Calculated properties

DFT-r2SCAN predicts that nickel manganese sulfide (Ni6MnS8) (space group No. 225) has a magnetic moment of 0.30 μB/atom. PBE+D3(BJ) gives InGaSeTe (space group R3m) (-1.2% biaxial strain in the (0001) plane) a volume of 29.1 Å³/atom. DFT-r2SCAN gives gallium aluminum nitride (GaAlN2) (space group No. 156) (+2% isotropic strain within the (0001) plane) a calculated smallest direct gap of 3.153 eV. DFT (LDA) gives gallium aluminum arsenide (GaAl2As3) (space group No. 44) a hole mass (harmonic mean over directions) of 0.186 m_e. WC gives chromium manganese telluride (Cr3MnTe4) (space group No. 10) a magnetic moment of 1.79 μB/atom. PBE+rVV10L gives GeHf3O8 (space group No. 12) a calculated band gap of 2.32 eV. DFT-r2SCAN gives Ni2PtCuAl2 intermetallic (space group No. 115) (at p = 20 GPa) a density of states within about 0.2 eV of the Fermi level of 0.535 states/eV per atom. DFT (LDA) predicts that HgPbSTe (space group R3m) has a lowest optical phonon at the zone centre (negative if imaginary) of 64.69 cm⁻¹. rev-vdW-DF2 gives tungsten molybdenum oxide (WMoO6) (space group No. 31) (+1% isotropic strain within the (010) plane) a calculated smallest direct gap of 2.302 eV. optB86b-vdW gives PdAgAuIn (space group P3m1) a formation energy of -0.10 eV/atom. PW91 predicts that VHfTaS6 (space group P3m1) (+2% uniaxial strain along [1-100]) has a magnetic moment of 0.12 μB/atom. PBE+U predicts that EuO9Si4 (space group No. 188) has a largest spin moment on one atom of 6.740 μB.